Simulation summary

[r²SCAN with HSE06 band edges] Rh/3C-SiC (110) interface (remark: this method failed its lab check): electron injection barrier = 0.96 eV, hole injection barrier = 1.26 eV
[r²SCAN with HSE06 band edges] Sb/ZnO (10-10) interface (remark: this method failed its lab check): electron injection barrier = 0.06 eV, hole injection barrier = 2.44 eV
[r²SCAN with HSE06 band edges] IrSi/Si (111) interface (remark: this method failed its lab check): electron injection barrier = 0.76 eV, hole injection barrier = 0.36 eV [expt.: IrSi on Si: Schottky barrier for electrons = 0.93 eV (n-type), Schottky barrier for holes = 0.152 eV (p-type Si, infrared detector diode)]
[r²SCAN+rVV10 with HSE06 band edges] orthorhombic Cu3Al (001)/orthorhombic MoO3 (100) Schottky contact (remark: this method failed a lab check: a barrier's change between two metals on one substrate): electron injection barrier = 0.20 eV, hole injection barrier = 3.00 eV
[r²SCAN with HSE06 band edges] NiSi2/CdS (10-10) interface (remark: this method failed a lab check: a barrier's change between two contacts on one III–V crystal; this method failed a lab check: a barrier's change between two nitrides or other such compounds on Si or Ge): electron injection barrier = 0.42 eV, hole injection barrier = 1.74 eV
[r²SCAN with HSE06 band edges] Sr/InAs (001) interface (remark: this method failed a lab check: a barrier's change between two contacts on one III–V crystal; this method failed a lab check: a barrier's change between two nitrides or other such compounds on Si or Ge): electron injection barrier = -0.89 eV, hole injection barrier = 1.14 eV
[r²SCAN with HSE06 band edges] HfC on GaSb(110) (remark: this method failed a lab check: a barrier's change between two contacts on one III–V crystal; this method failed a lab check: a barrier's change between two nitrides or other such compounds on Si or Ge): electron injection barrier = 0.66 eV, hole injection barrier = -0.13 eV
[r²SCAN+rVV10 with HSE06 band edges] Fm-3m Cu(111) on F-43m GaP(111)B (remark: this method failed a lab check: a barrier's change between two metals on one substrate): electron injection barrier = 1.33 eV, hole injection barrier = 0.88 eV [expt.: Cu on GaP: Schottky barrier for electrons = 1.2 eV (300 K, n-type, chemically etched surface, photoresponse)]
[r²SCAN+rVV10 with HSE06 band edges] cubic LaMg (100)/tetragonal CdZnTe2 (001) [zincblende (100)] Schottky contact (remark: this method failed a lab check: a barrier's change between two metals on one substrate): electron injection barrier = 0.71 eV, hole injection barrier = 0.82 eV
[r²SCAN+rVV10 with HSE06 band edges] hexagonal Ti2GaC (0001)/rhombohedral SmSI (0001) Schottky contact (remark: this method failed a lab check: a barrier's change between two metals on one substrate; 4f levels left out): electron injection barrier = 0.68 eV, hole injection barrier = 2.49 eV
[r²SCAN+rVV10 with HSE06 band edges] Re (0001)–WO3 (001) interface (remark: the interface didn't stay intact): electron injection barrier = 0.11 eV
[r²SCAN+rVV10 with HSE06 band edges] hexagonal Sc5Ge3 (0001)/monoclinic Te2O5 (100) Schottky contact (remark: this method failed a lab check: a barrier's change between two metals on one substrate): electron injection barrier = 0.03 eV, hole injection barrier = 3.31 eV
[r²SCAN with HSE06 band edges] Sc5Sn3/Ge (111) interface (remark: this method failed its lab check): electron injection barrier = 0.33 eV, hole injection barrier = 0.32 eV
[r²SCAN+rVV10 with HSE06 band edges] hexagonal WN (0001)/tetragonal SrCu2O2 (100) Schottky contact (remark: this method failed a lab check: a barrier's change between two metals on one substrate): electron injection barrier = 1.88 eV, hole injection barrier = 1.22 eV
[r²SCAN with HSE06 band edges] PdGe/Ge (111) interface: electron injection barrier = 0.69 eV, hole injection barrier = -0.04 eV
[r²SCAN+rVV10 with HSE06 band edges] cubic NbN (100)/orthorhombic TiP2S6 (110) Schottky contact (remark: this method failed a lab check: a barrier's change between two metals on one substrate): electron injection barrier = 0.35 eV, hole injection barrier = 1.98 eV
[r²SCAN+rVV10 with HSE06 band edges] Cmcm YSi(111) on R-3m NaYS2(10-14) (remark: this method failed a lab check: a barrier's change between two metals on one substrate): electron injection barrier = 0.42 eV, hole injection barrier = 2.77 eV
[r²SCAN with HSE06 band edges] Be/Si (110) interface: electron injection barrier = 0.26 eV, hole injection barrier = 0.86 eV [expt.: Be on Si: Schottky barrier for electrons = 0.75 eV (lightly doped n-type, diode saturation current), Schottky barrier for holes = 0.56 eV (p-type)]
[r²SCAN with HSE06 band edges] MoIr3/In2AsP (110) interface (remark: this method failed its lab check): electron injection barrier = -0.34 eV, hole injection barrier = 1.09 eV
[r²SCAN with HSE06 band edges] NiAs/4H-SiC (0001) interface (remark: this method failed its lab check): electron injection barrier = 1.08 eV, hole injection barrier = 2.06 eV
[r²SCAN with HSE06 band edges] Tb on AlN(10-10) (remark: this method failed its lab check; 4f levels left out): electron injection barrier = 2.17 eV, hole injection barrier = 3.44 eV
[r²SCAN with HSE06 band edges] Pd/BP (001) interface (remark: this method failed a lab check: a barrier's change between two contacts on one III–V crystal; this method failed a lab check: a barrier's change between two nitrides or other such compounds on Si or Ge): electron injection barrier = 1.50 eV, hole injection barrier = 0.44 eV
[r²SCAN with HSE06 band edges] Zr2Ga/GaN (0001) interface (remark: this method failed its lab check): electron injection barrier = -0.18 eV, hole injection barrier = 3.33 eV
[r²SCAN with HSE06 band edges] Ti/ZnSe (001) interface (remark: this method failed a lab check: a barrier's change between two contacts on one III–V crystal; this method failed a lab check: a barrier's change between two nitrides or other such compounds on Si or Ge): electron injection barrier = 1.05 eV, hole injection barrier = 1.24 eV
[r²SCAN with HSE06 band edges] NiSi2/SiGe (001) interface: electron injection barrier = 0.79 eV, hole injection barrier = 0.24 eV
[r²SCAN with HSE06 band edges] Zr2Si/Si (001) interface, with Ge segregated at the interface (remark: this method failed its lab check): electron injection barrier = 0.38 eV, hole injection barrier = 0.74 eV
[r²SCAN with HSE06 band edges] NiSi on CdSe(10-10) (remark: this method failed a lab check: a barrier's change between two contacts on one III–V crystal; this method failed a lab check: a barrier's change between two nitrides or other such compounds on Si or Ge): electron injection barrier = 0.12 eV, hole injection barrier = 1.30 eV
[r²SCAN+rVV10 with HSE06 band edges] P-31m Ta2N(0001) on I4/mmm Sr2ZnN2(001) (remark: this method failed a lab check: a barrier's change between two metals on one substrate): electron injection barrier = 0.39 eV, hole injection barrier = 1.23 eV
[r²SCAN with hybrid band edges] a-GeO2/InAs (remark: a learned potential made the glass; this method failed its lab check): conduction band offset (CBO, the insulator relative to the semiconductor) = 2.138 eV, valence band offset (VBO, hole barrier) = 4.271 eV
[r²SCAN with HSE06 band edges] Y3Si5 on Si(111), with segregated S (remark: this method failed its lab check): electron injection barrier = 0.27 eV, hole injection barrier = 0.85 eV
[r²SCAN+rVV10 with HSE06 band edges] Im-3m Mo(110) on Pm-3m CsBr(110) (remark: this method failed a lab check: a barrier's change between two metals on one substrate): electron injection barrier = 1.83 eV, hole injection barrier = 3.73 eV
[r²SCAN with HSE06 band edges] PtSi/ZnSe (110) interface (remark: this method failed a lab check: a barrier's change between two contacts on one III–V crystal; this method failed a lab check: a barrier's change between two nitrides or other such compounds on Si or Ge): electron injection barrier = 1.18 eV, hole injection barrier = 1.11 eV